{"compound": "Al8Rh2Ti", "space_group": "Immm", "method": "r2SCAN meta-GGA", "unscreened Drude plasma energy [eV]": 3.22, "smallest eigenvalue of the unscreened plasma frequency tensor [eV]": 2.13, "position of the lowest plasmon resonance [eV]": 17.53, "solar-weighted absorptance of an optically thick sample [%]": 47, "visible light transmittance of a 10 nm film [%]": 23, "width of the photon-energy range with hyperbolic dispersion [eV]": 0.00}
{"compound": "Th2O(PO4)2", "space_group": "Cmce", "method": "HSE06 hybrid DFT", "calculated direct band gap [eV]": 6.95, "calculated band-gap energy (incl. SOC) [eV]": 6.83, "calculated minimum direct band gap with spin-orbit coupling [eV]": 6.83}
{"compound": "Na3GaH6", "space_group": "Cmc21", "method": "r²SCAN + SOC", "r2SCAN band gap with spin-orbit coupling [eV]": 2.88}
{"compound": "GaAg2SrF8", "space_group": "P2/m", "method": "r2SCAN meta-GGA", "elastic stiffness constant C44 [GPa]": 1.9, "elastic stiffness constant C55 [GPa]": 22.1, "elastic stiffness constant C66 [GPa]": 22.2, "elastic stiffness constant C15 [GPa]": -13.8, "elastic stiffness constant C25 [GPa]": -2.9, "elastic stiffness constant C35 [GPa]": -6.4}
{"compound": "PtNi5Mn2", "space_group": "Pbam", "method": "r2SCAN meta-GGA", "calculated energy band gap [eV]": 0.00}
{"compound": "InRhTi2", "space_group": "P4/mmm", "method": "r2SCAN meta-GGA", "largest sphere-integrated spin magnetisation [μ_B]": 0.63}
{"compound": "RhSrAs2", "space_group": "Cmcm", "method": "r2SCAN meta-GGA", "shortest Rh–As bond length [Å]": 2.44, "shortest Sr–As bond length [Å]": 3.26}
{"compound": "MnYbGe", "space_group": "Pnma", "method": "r2SCAN meta-GGA", "average volume of ytterbium atoms by Bader partitioning [Å3]": 16.8, "average volume of manganese atoms by Bader partitioning [Å3]": 16.2, "average volume of germanium atoms by Bader partitioning [Å3]": 27.1}